Q: What does LAK on r2SCAN geometries give for a Zn atom (bonded to 5 O; to 4 O without the defect; 3.76 Å from the defect) at an O vacancy holding one H (charge +1; as H on metal; the missing O was bonded to 1 In, 1 Ga and 1 Zn; nearest metals In at 1.9 Å, Ga at 2.3 Å, Zn at 2.4 Å, In at 2.8 Å and In at 3.4 Å) in amorphous InGaZnO4 (remark: such values missed their lab check; a learned potential made the glass)?
A: The ⁶⁷Zn NQCC (C_Q) is 37.1 MHz.